DFT results

Calculations on ordered Hf0.75Ti0.25Te2 [R-3m, rhombohedral] with rev-vdW-DF2 yield a C33 of 37.21 GPa, a C44 of 5.98 GPa and an isotropic Poisson ratio (VRH) of 0.284.
Calculations on neutral S on the Te site (site 2 of 5) in ordered W0.25Mo0.75S0.75Te1.25 [Pm, monoclinic] (24-atom supercell, referenced to the pure elements) with r2SCAN+rVV10 yield an E_f of -0.9 eV.
Calculations on Hf substituting for Ti in YTi2Co3 [P4/mmm, tetragonal] (1 of 8 replaced) with r2SCAN yield a mean density of states in a window of roughly ±0.4 eV centred on EF of 0.440 states/eV per atom, a spin polarization near the Fermi level of 47.41 %, a total spin magnetic moment of the cell of 8.868 Bohr magnetons and a largest on-site spin moment of 1.354 Bohr magnetons.
Calculations on a sheet of PtSe2 [R-3m] (5 layers) with rVV10 yield a mean density of states in a window of roughly ±0.2 eV centred on EF of 0.128 states/eV per atom.
With r2SCAN, we obtain for ordered RhAs0.5Sb0.5 [P2_1/c, monoclinic] a ΔEf of -0.5 eV/atom.
Calculations on niobium diphosphide (NbP2) [C2/m, monoclinic] with PBEsol yield a ΔEf of -0.8 eV/atom.
Calculations on C substituting for Sb in SbTeSe [C2/m, monoclinic] (1 of 12 replaced) with PBEsol yield a calculated energy separation between the highest filled and lowest empty states of 0.000 eV.
Calculations on neutral Co on the Mg site in MgCo [Fd-3m, cubic] (24-atom simulation cell, Co-rich chemical potentials) with LDA (remark: doubtful: it includes the strain energy of another functional's geometry) yield an E_f of 1.4 eV.
Calculations on neutral interstitial O in SrMg6Au4 [P-6m2, hexagonal] (33-atom supercell, referenced to the pure elements) with r2SCAN+D3(BJ) yield an E_f of -3.5 eV.
With rVV10, we obtain for VMn3Te8 [R-3m, rhombohedral] a net magnetic moment μ of 0.9 μ_B/atom.
Calculations on Cu2SiSe3 [Cmc2_1, orthorhombic] with HSE06 yield an electron effective mass m* of 0.17 m_0.
Calculations on Mn substituting for W in 2H-tungsten ditelluride [P6_3/mmc, hexagonal] (1 of 8 replaced) with HSE06 yield a total spin magnetic moment of the cell of 1 Bohr magnetons and a largest on-site spin moment of 3.832 Bohr magnetons.
Calculations on a neutral F vacancy in SrCuF4 [I4/mcm] (24-atom cell) with r2SCAN+rVV10 yield a total spin magnetic moment of the cell of 3 Bohr magnetons and a largest on-site spin moment of 0.760 Bohr magnetons.
Calculations on Zr6N2O(001) surface [Pnnm, orthorhombic] (9.7 Å thick film) with HSE06 yield a work function Φ of 2.9 eV.
Calculations on Ru4Rh3(0001) surface [P6_3/m, hexagonal] (10.7 Å thick film) with LDA (remark: doubtful: it includes the strain energy of another functional's geometry) yield a surface energy per unit area of 3.1 J/m^2.
Calculations on Ga substituting for Zn in La2FeZnC [P4/mmm, tetragonal] (dopant: Ga, 25%) with PBEsol (remark: doubtful) yield a mean density of states in a window of roughly ±0.4 eV centred on EF of 0.701 states/eV per atom, a total spin magnetic moment of the cell of 0.084 Bohr magnetons and a largest on-site spin moment of 1.158 Bohr magnetons.
Calculations on Ti5In(100) surface [Cmmm, orthorhombic] (8.2 Å thick film) with HSE06 (remark: doubtful: it includes the strain energy of another functional's geometry) yield a surface energy per unit area of 1.8 J/m^2.
Calculations on neutral Hf on the Sc site in LuScHfO5 [Cmc2_1, orthorhombic] (32-atom supercell, referenced to the pure elements) with r2SCAN+rVV10 yield an E_f of 2.5 eV.
With PBEsol, we obtain for Fe3Co2Pd [P4/mmm, tetragonal] a mean density of states in a window of roughly ±0.4 eV centred on EF of 0.846 states/eV per atom, a spin polarization near the Fermi level of -60.15 % and a largest on-site spin moment of 2.813 Bohr magnetons.
Calculations on neutral interstitial C in ZrCoZnIn [F-43m, cubic] (32-atom simulation cell) with HSE06 yield a mean density of states in a window of roughly ±0.4 eV centred on EF of 0.334 states/eV per atom, a spin polarization near the Fermi level of -18.88 %, a total spin magnetic moment of the cell of 10.02 Bohr magnetons and a largest on-site spin moment of 1.864 Bohr magnetons.
With HSE06, we obtain for a 2D sheet of CrAlSe3 [P2_1/m, monoclinic] (layer count 1) (remark: doubtful: it includes the strain energy of another functional's geometry) a ΔEf of -0.9 eV/atom.
Calculations on Nb substituting for Ge in germanium diselenide (GeSe2) [I-42d, tetragonal] (1 of 10 replaced) with LDA yield a total spin magnetic moment of the cell of 1 Bohr magnetons and a largest on-site spin moment of 0.450 Bohr magnetons.
With r2SCAN, we obtain for B substituting for C (next to 6 Nb) in TaNb2MoC2 [P3m1] (1 in 8) a mean density of states in a window of roughly ±0.4 eV centred on EF of 0.349 states/eV per atom.
With MS-B86bl, we obtain for K2NiF4-type potassium tetrafluorocobaltate(II) a mean density of states in a window of roughly ±0.2 eV centred on EF of 0.564 states/eV per atom, a spin polarization near the Fermi level of -100 % and a largest on-site spin moment of 2.735 Bohr magnetons.